DFT results

Ba₂SrMg(110) surface (P4/mmm, #123) (t_film = 18.3 Å) was studied in HSE06 (remark: doubtful: it includes the strain energy of another functional's geometry), where its surface energy equals 0.37 J/m2.

Within r2SCAN, HfPd₄Zn₅(110) surface (P4/mmm, #123) (t_film = 8.7 Å) is found to have a surface energy of 1.42 J/m2.

ScMn₂Al₅(100) surface (I4/mmm, #139) (t_film = 5.9 Å) was studied in r2SCAN, where its surface energy equals 1.64 J/m2.

Rh₂ZnGe(110) surface (P4/mmm, #123) (t_film = 4.2 Å) was studied in PBEsol, where its surface energy equals 1.61 J/m2.

Within r²SCAN+rVV10, PtAl₃(110) surface (Pnma, #62) (t_film = 7.6 Å) is found to have a surface energy of 1.44 J/m2.

The (100) surface of ScZnSn (Pnma) (13.3 Å film) was studied in LDA (remark: doubtful: it includes the strain energy of another functional's geometry), where its surface energy equals 1.62 J/m2.

Within r2SCAN, CoAu₂CuSn₄(112̄0) surface (P3m1, #156) (t_film = 10.3 Å) is found to have a surface energy of 0.94 J/m2.

Within HISS, Ti₂Nb₂CN₃(110) surface (P4/mmm, #123) (t_film = 10.8 Å) (remark: doubtful: it includes the strain energy of another functional's geometry) is found to have a surface energy of 1.45 J/m2.

TiCu₃Al₂(101̄0) surface (P6₃/mmc, #194) (t_film = 3.5 Å) was studied in PBEsol, where its surface energy equals 1.97 J/m2.

Within HSE06, CaAuBi₂(100) surface (I4/mmm, #139) (t_film = 4.7 Å) (remark: doubtful: it includes the strain energy of another functional's geometry) is found to have a surface energy of 0.44 J/m2.

The (110) surface of AgCuIn2Bi2 (F222) (4.8 Å film) was studied in r²SCAN+SOC (remark: doubtful: it includes the strain energy of another functional's geometry), where its surface energy equals 0.31 J/m2.

Within r2SCAN, CsScS₂(112̄0) surface (R3m, #160) (t_film = 5.7 Å) is found to have a surface energy of 0.52 J/m2.

Within PET-OMat-S (machine-learned potential), HfNb₆Mo₂(001) surface (C2/m, #12) (t_film = 9.3 Å) is found to have a surface energy of 2.20 J/m2.

Zr₅Te₄(001) surface (I4/m, #87) (t_film = 5.7 Å) was studied in SevenNet-l3i5 (machine-learned potential), where its surface energy equals 0.86 J/m2.

MgZn₂F₆(101̄0) surface (P3̄1m, #162) (t_film = 4.4 Å) was studied in r²SCAN+D4, where its surface energy equals 0.96 J/m2.

Within r2SCAN, LaPdZnGe₂(100) surface (I4̄m2, #119) (t_film = 4.2 Å) is found to have a surface energy of 1.24 J/m2.